{"formula": "CePu3P4 (cerium plutonium phosphide)", "sg": "Cmmm, orthorhombic", "xc": "r²SCAN", "site-resolved magnetic moment (Ce) [μB]": 0.75}
{"formula": "intermetallic Cs5Hg19", "sg": "I4/m, tetragonal", "xc": "r²SCAN", "plasma energy [eV]": 2.21, "root-mean-square Fermi velocity [×10⁵ m/s]": 4.13, "product of resistivity and mean free path [×10⁻¹⁶ Ω m²]": 45.7, "smallest principal plasma frequency [eV]": 1.56, "maximum plasma frequency [eV]": 2.47, "ρλ along the most favorable axis [×10⁻¹⁶ Ω m²]": 38.6}
{"formula": "Ca2HfZrAs4 (calcium hafnium zirconium arsenide)", "sg": "P2/m, monoclinic", "xc": "r²SCAN", "mean interband ε″ (800–2500 nm)": 9.8}
{"formula": "Ge5Te6", "sg": "C2/m, monoclinic", "xc": "r2SCAN+rVV10", "E_f [eV per atom]": -0.01}
{"formula": "intermetallic Ti2VRu3", "sg": "P4/mmm, tetragonal", "case": "99Ru Mössbauer resonance", "xc": "r²SCAN", "⟨δ⟩ relative to Ru metal [mm/s]": 0.04}
{"formula": "Tl2TiI4Br2", "sg": "C2/m, monoclinic", "xc": "r2SCAN+rVV10", "energy separation between the two highest valence bands [eV]": 0.14}
{"formula": "InTaF6 (indium tantalum fluoride)", "sg": "Fm-3m, cubic", "xc": "r²SCAN", "conduction-band density-of-states effective mass [mₑ]": 14, "300 K effective density of conduction-band states N_C [per cm³]": 1.3e+21, "gap to the next-higher conduction band [eV]": 0.00, "hole effective mass [mₑ]": 1.5, "hole DOS effective mass [mₑ]": 3.4, "N_V (300 K) [per cm³]": 1.6e+20}
{"formula": "Y3Ir7Si4 (yttrium iridium silicide)", "sg": "C2/m, monoclinic", "xc": "r²SCAN", "interband imaginary permittivity ε″ at 3 eV": 15, "interband imaginary permittivity ε″ at 5 eV": 8.1}
{"formula": "MgZr2Rh2", "sg": "Immm", "xc": "r²SCAN", "shortest Rh–Rh bond length [Å]": 2.64, "Mg–Rh nearest-neighbor distance [Å]": 2.65, "Zr–Rh nearest-neighbor distance [Å]": 2.68}
{"formula": "SrLa4", "sg": "I4/mmm", "xc": "r²SCAN", "average volume per atom [Å^3/atom]": 41.9}
{"formula": "SrCaZn2As3 (strontium calcium zinc arsenide)", "sg": "C2/m, monoclinic", "xc": "r2SCAN shifted to the HSE06 gap", "principal index of refraction at λ = 589 nm with vibration direction 58° from c": 3.47, "n (E ∥ b, λ = 589 nm)": 3.61, "refractive index n at 21° from [100] (λ = 589 nm)": 3.61}
{"formula": "Rb3CeNb2O8", "sg": "P-3m1", "xc": "r2SCAN+U", "n(Rb 4p) per atom summed over filled states": 5.9, "Rb 4p-band center vs. VBM (occupied states) [eV]": -11.81, "n(Ce 5d) per atom summed over filled states": 1.2, "Ce 5d-band center vs. VBM (occupied states) [eV]": -5.18, "n(Ce 4f) per atom summed over filled states": 1.2, "Ce 4f-band center vs. VBM (occupied states) [eV]": -0.39}